Simulation summary

When the reaction TiF₄(gas) + 8 SiH₃Cl(gas) ⟶ TiSi₂(solid) + 4 SiCl₂(gas) + 2 SiF₂(gas) + 12 H₂(gas) is calculated with r2SCAN+rVV10//rev-vdW-DF2 (remark: this method missed its lab check, putting depositions too far uphill), the E_elec(products) − E_elec(reactants) is 8.86 eV, the reaction free energy ΔG(T = 200 °C, pi = 1 bar for each gas) is 3.00 eV, the reaction free energy ΔG(T = 300 °C, pi = 1 bar for each gas) is 1.92 eV and the reaction free energy ΔG(T = 400 °C, pi = 1 bar for each gas) is 0.83 eV. We ran HSE06 on Pt2Mo-type VNi₂ (remark: not checked against measurements; this method has a lower state, which isn't used) and found that its ρ₀λ product along a (constant mean free path approximation) is 4.25 ×10⁻¹⁶ Ω m², its ρλ along the b axis at constant λ is 6.63 ×10⁻¹⁶ Ω m², its ρ₀λ product along c (constant mean free path approximation) is 15.1 ×10⁻¹⁶ Ω m² and its orientation-averaged ρ₀λ figure of merit in the constant-mean-free-path approximation is 6.63 ×10⁻¹⁶ Ω m². We ran r2SCAN+rVV10 on a single W adatom on Mo(110) under 1.5% of biaxial compression (remark: this method missed its lab check on metal adatoms) and found that its E_ads (vs. isolated atom, negative = bound) is -6.422 eV. We ran PBE0-D3(BJ)/SMD//B3LYP-D4 on F⁻ attack on the germanium model cluster GeF₃-GeH₃ with Ge–Ge bond rupture in aqueous solution (3 further explicit waters, etchant at 1 mol/L, associative path) (remark: this method missed its lab check; the change with temperature is unreliable; ωB97M-V's barriers for Ge and SiGe are far above those from measured etch rates) and found that its log₁₀(k_TST/s⁻¹) per bond (80 °C, [etchant] = 1 M) is -9.0. When an O atom (bonded to 2 In and 2 Zn; 3.12 Å from the defect) at interstitial H (charge -1; as H on metal; nearest metals In at 1.8 Å, Zn at 2.0 Å, Ga at 2.9 Å, Ga at 3.0 Å and Ga at 3.2 Å) in glassy InGaZnO₄ is calculated with LAK on r2SCAN geometries (remark: such values missed their lab check; a learned potential made the glass; usually not the lowest form at this charge; includes a lasting rearrangement of the glass), the ¹⁷O quadrupolar coupling constant C_Q is 1.25 MHz. We ran r2SCAN+rVV10 on an unsupported 8-cation-layer ZrO₂ (110) slab cleaved from the monoclinic P21/c phase (with 1 × (O replaced by NH) on each face per 39 Å² cell) (remark: not checked against measurements; sensitive to the arrangement of H) and found that its absolute vacuum-level difference between the two surfaces is 0.00 eV and its IP − IP_bare (each from the bulk valence band edge and averaged over both faces) is -0.26 eV. When a surface Al atom (bonded to 3 O, and to C of the adsorbate; 0.4 Å above the adsorbate-free surface's top heavy atom) beside reacted GaEt3 (split into C4H10Ga (on Al and O) and C2H5 (on Al)) on clean α-Al₂O₃(0001) (coverage 0.73 per nm²) is calculated with PBEsol ΔSCF on r2SCAN+rVV10 geometries (remark: its lab check passed, but had no case like this; other products may be lower), the Al 2p3/2 BE shift from the substrate signal is 0.01 eV. We ran transition-state theory on r2SCAN+rVV10 on (cyclopentadienyl)tris(dimethylamido)hafnium adsorbed on bare Co(0001) (0.84 nm² cell, gas at 10 Pa) (remark: crowded by its periodic images) and found that its log10(θ) at adsorption-desorption equilibrium for the intact molecule, 250 °C, reactions ignored is -0.1. When an O atom (neighbours Ga at 1.87 Å (which has 5 O), In at 2.18 Å (5 O), In at 2.25 Å (6 O), In at 2.30 Å (5 O)) in amorphous InGaZnO_x (In/Ga/Zn molar ratio 3/1/1) (defect-free, quenched sample 3, 1 eV broadening, energy scale calibrated to ZnO's measured peak) is calculated with LAK with a full core hole on r2SCAN geometries (remark: such values missed their lab check; a learned potential made the glass), the E_onset (O K-edge, σ = 0.25 Mb) is 532.05 eV, the O K-edge absorption centroid position in the 528–548 eV window is 538.41 eV, the position of the 1st of 3 absorption peaks at the O K edge is 535.5 eV, the energy of the 2nd of 3 peaks in the O K-edge XANES is 538.6 eV and the O K-edge absorption peak energy (3rd of 3 peaks) is 547.1 eV. When the gas-phase reaction MoCl5 + cyclo[NHSiH2NHSiH2] → Mo(cyclo[NSiH2NHSiH2])Cl4 + HCl (second reactant: a molecular model of a silazane ring of two Si; surface modeled: silicon nitride) is calculated with ωB97M-V//ωB97X-D3(BJ), the Eckart tunneling correction factor for the highest transition state at 100 °C is 1, the Eckart tunneling correction factor for the highest transition state at 200 °C is 1, the Eckart tunneling correction factor for the highest transition state at 300 °C is 1 and the Eckart tunneling correction factor for the highest transition state at 400 °C is 1. We ran optB88-vdW//rev-vdW-DF2 on the reaction NH* → H* + N* on Rh(111) (remark: the same calculation in rev-vdW-DF2 missed its lab check) and found that its intrinsic activation energy of the surface step, from the adsorbed reactant is 1.23 eV. When interstitial Mg in BN (F4̄3m, no. 216) is calculated with r2SCAN (remark: a lower state may be missing), the N_unpaired (q = +2) is 0.0, the N_unpaired (q = +1) is 1, the N_unpaired (q = 0) is 0.0 and the local magnetic moment on the Mg atom in charge state +1, within its PAW sphere is 0.02 μ_B. We ran transition-state theory on r2SCAN+rVV10 on the reaction Si-O + H2O → Si-OH + H-O of one molecule with one Si-O bond in normal-density amorphous SiO₂ generated by bond switching (at one 1.6 Å bond picked as typical, with the attacked Si bonded to 4 O, and the leaving O to 2 Si at an angle of 156° to the bond) (remark: not checked against measurements; the glass is a bond-switching model; may be several orders of magnitude too high; no tunnelling or back reaction) and found that its log₁₀ k (k in s⁻¹, from the reactant complex, 25 °C) is -22.3 and its common logarithm of the rate per bond in s⁻¹ at sorption equilibrium with 1 bar of gas at 25 °C is -22.3. When interstitial H in beta-SiC (3C polytype, charge 0, spin 1/2, about Cs symmetry, nucleus: Si with 4 C at 1.87 to 1.90 Å, 2.71 Å from the atom with the most spin, mean of 3 alike) is calculated with DD-PBE0 on HSE06 geometries (remark: this charge is never the stable one; the cell is far too small for this state), the Voronoi spin population of the atom is 0.023 electrons. We ran RPBE + a Boltzmann size-effect model on Mg₂Ni₃Si Laves phase (averaged over orientations, single crystal with fully diffuse surfaces) (remark: not checked against measurements; its bulk resistivity comes from a calculation that missed its lab check) and found that its 295 K resistivity of a 5 nm-thick film is 45.8 μΩ·cm, its 295 K resistivity of a 10 nm-thick film is 33.3 μΩ·cm, its 295 K resistivity of a 20 nm-thick film is 26.5 μΩ·cm and its 295 K resistivity of a 50 nm-thick film is 22.4 μΩ·cm. When interstitial Li in anosovite-type Ta₃N₅ (with the pure elements as reservoirs) is calculated with HSE06 (remark: a lower state may be missing; not checked against measurements), the midgap formation energy is -2.05 eV, the thermodynamically stable charge state at EF = E_VBM + Eg/2 is 1 e and the formation energy E_f of the defect with charge +1 for a Fermi level at the top of the valence band is -3.18 eV. When dissociative electron attachment to gas-phase CF₃CHF yielding H⁻ and CF₃CF (parent molecule: 1,2,2,2-tetrafluoroethyl radical) is calculated with ωB97M-V//ωB97X-D3(BJ) (remark: not checked against measurements), the Eth (thermochemical, 0 K) is 3.29 eV. We ran rev-vdW-DF2 on r2SCAN+rVV10 geometries on the reaction Ge-O + H2O → Ge-OH + H-O of one molecule with one Ge-O bond in GeO₂ with an amorphous structure (at the bond with the lowest transition state found) (remark: barely checked against measurements; a learned potential made the glass; probably about 0.2 eV too low, to judge by coupled cluster on molecules) and found that its activation energy Ea from the lowest-energy pre-reaction state at the bond is 0.47 eV. When the gas-phase reaction HF + SiH(NH2)3 → H2 + SiF(NH2)3 (second reactant: a molecular model of a hydride on nitride; surface modeled: silicon nitride) is calculated with transition-state theory with Eckart tunneling on PW6B95-D3(BJ)//ωB97X-D3(BJ) (remark: not checked against measurements), the log10 rate constant (cm3 molecule-1 s-1, 100 °C, high-P limit) is -24.7, the log10 rate constant (cm3 molecule-1 s-1, 200 °C, high-P limit) is -22.4, the log10 rate constant (cm3 molecule-1 s-1, 300 °C, high-P limit) is -20.9 and the log10 rate constant (cm3 molecule-1 s-1, 400 °C, high-P limit) is -19.8. We ran ωB97M-V/SMD//B3LYP-D4 on the aqueous cleavage of the Si-O bond of Si(OH)3-OB(OH)3⁻ (a cluster model of borosilicate glass) by acid hydrolysis with H3O⁺ (3 further explicit waters, etchant at 1 mol/L, associative path) (remark: this method missed its lab check; the change with temperature is unreliable) and found that its free energy of activation ΔG_act (80 °C, max. rise from reactants or any prior minimum) is 66.3 kJ/mol, its log₁₀(k_TST/s⁻¹) per bond (80 °C, [etchant] = 1 M) is 3.1, its free energy of activation ΔG_act (160 °C, max. rise from reactants or any prior minimum) is 77.4 kJ/mol and its log₁₀(k_TST/s⁻¹) per bond (160 °C, [etchant] = 1 M) is 3.6. When a Nb-on-Ti substitution in cubic SrTiO₃ (in the growth that favours it most, with chemical potentials relative to the elements of 0 eV for Nb and -1.53 eV for Ti) is calculated with r2SCAN with HSE06 band edges (remark: not checked against measurements), the formation energy E_f of the defect with charge +1 for a Fermi level at the top of the valence band is -3.20 eV and the midgap formation energy is -1.53 eV. We ran r2SCAN on interstitial H in HfO₂ (Pca2₁, no. 29) (charge -1, C1 symmetry, atom: the defect's H, with 3 Hf and 5 O as neighbours) and found that its on-site IFC along the stiffest principal axis (rest of the lattice fixed) is 9.29 eV/Å², its self-force constant along the middle principal axis with the rest of the lattice frozen is 6.42 eV/Å², its on-site force constant along the softest direction (all other atoms fixed) is 4.29 eV/Å² and its harmonic ZPE(H) − ZPE(D) is 71 meV. When the gas-phase reaction SeMe2 + H2O → SeMe(OH) + CH4 is calculated with ωB97M-V//PBE0-D3(BJ) (remark: not checked against measurements), the reaction enthalpy at 298 K is 46.7 kJ/mol, the ΔGr at 298 K and 1 bar is 46 kJ/mol, the ΔGr at 500 K and 1 bar is 46 kJ/mol and the ΔGr at 700 K and 1 bar is 47 kJ/mol. When an O vacancy near the interface of Hf₀.₅Zr₀.₅O₂/SiO₂ on Si(001) (0.1 Å into the amorphous Hf0.5Zr0.5O2 from interface 2, the first interface of SiO2 with Hf0.5Zr0.5O2, total charge +1, reaction: H in the O vacancy → the vacancy + H on a nearby anion) is calculated with HSE06 (remark: one path at one site in one model; not checked against measurements), the forward activation energy is 1.80 eV. When the gas-phase dissociative electron attachment e⁻ + AlMe(OH) → Al(OH) + CH3⁻ is calculated with PBE0-D3(BJ)//ωB97X-D3(BJ) (remark: not checked against measurements), the Eth (thermochemical, 0 K) is 1.59 eV. When one carbon atom on free-standing single-layer hexagonal BN containing a single nitrogen vacancy (the relaxed defect's two sides differ, and one is called the upper) is calculated with r2SCAN+rVV10 (remark: r2SCAN+rVV10 missed the one such barrier measured; the atom falls into the opening, which then holds it; a hop in from further out wasn't calculated), the barrier to pass through the sheet from where it lands (from above) is 0.00 eV and the barrier to pass through the sheet from where it lands (from below) is 0.00 eV. We ran transition-state theory on r2SCAN+rVV10 on the reaction Ca-O + H2O → Ca-OH + H-O of one molecule with one Ca-O bond in CaMgSi₂O₆ with an amorphous structure (at one 2.36 Å bond picked as typical, with the attacked Ca bonded to 6 O, and the leaving O to 1 Si, 1 Mg and 1 Ca at angles of 104° and 129° to the bond) (remark: not checked against measurements; a learned potential made the glass; other bonds change too; may be several orders of magnitude too high; the search is unsure in glasses with a metal; the attacked bond doesn't fully break; no tunnelling or back reaction) and found that its log₁₀ k (k in s⁻¹, from the reactant complex, 25 °C) is -20.6 and its common logarithm of the rate per bond in s⁻¹ at sorption equilibrium with 1 bar of gas at 25 °C is -20.6. We ran r2SCAN on Au on a lattice site paired with C on a lattice site in Si (charge +1, Cs but nearly C3v symmetry, local vibrational mode: the highest of 2, mainly a stretch of Si-C) and found that its kinetic energy distribution (KED) fraction for the C atom in the defect is 0.78, its squared amplitude of the normalized mass-weighted eigenvector on a Si atom 1.93 Å from the defect C is 0.15, its squared amplitude of the normalised mass-weighted eigenvector on a Si atom 1.96 Å from the defect C, larger of 2 such values is 0.03, its mode KE fraction on one Si at 1.96 Å from defect C (lower of 2 values) is 0.03 and its angle between ⟨111⟩ and the displacement of the defect C atom is 12 degrees. We ran scalar-relativistic r2SCAN on an isolated pair of neutral Ne and Sc atoms (lowest electronic state found) and found that its energy difference ΔE between the second-lowest and lowest electronic configurations found at a separation of 2.8 Å is 0.07 eV, its energy difference ΔE between the second-lowest and lowest electronic configurations found at a separation of 3 Å is 0.06 eV and its energy difference ΔE between the second-lowest and lowest electronic configurations found at a separation of 3.25 Å is 0.03 eV. When Chevrel phase LiMo6Se8 (R-3) (r2SCAN structure) is calculated with HSE06 + Boltzmann transport with a constant mean free path (remark: not checked against measurements), the orbital magnetoresistance with the field perpendicular to the current (three-axis average, field × mean free path = 100 T nm) is 1.2 %, the orbital magnetoresistance with the field perpendicular to the current (three-axis average, field × mean free path = 1000 T nm) is 37 %, the longitudinal Lorentz-force magnetoresistance Δρ/ρ0 (three-axis mean, B × mean free path = 100 T nm) is 0.65 % and the longitudinal Lorentz-force magnetoresistance Δρ/ρ0 (three-axis mean, B × mean free path = 1000 T nm) is 17 %. When the reaction SiH2Cl2(g) + Cl* → H* + SiHCl3(g) (exchange with a surface group; the two bonds swap partners) at a surface Ge atom on Cl-terminated Ge(110) (1.36 nm² cell) is calculated with ωB97M-V//r2SCAN+rVV10 (remark: not checked against measurements; includes the strain of a crowded layer), the activation energy from the adsorbed state is 2.24 eV, the ETS relative to separated reactants is 1.89 eV, the reverse activation energy from the adsorbed products is 2.96 eV and the overall barrier height, largest energy difference between any state and a later, higher one, counting desorption is 2.24 eV. We ran r2SCAN+rVV10 on Pca2₁ ZrO₂ with 12.5% Sc on cation sites, compensated by vacancies on 3.12% of O sites (stress-free, one quasi-random Zr28Sc4O62 cell, uniform polarization reversal through the tetragonal structure) (remark: this method missed its lab check; the polar phase is strongly distorted; the path passes a structure below both polar states; real films switch at far lower fields) and found that its Ec,int from the path's maximum slope, forward direction is 6.3 MV/cm and its intrinsic Ec from the steepest slope of the path (backward) is 5.2 MV/cm.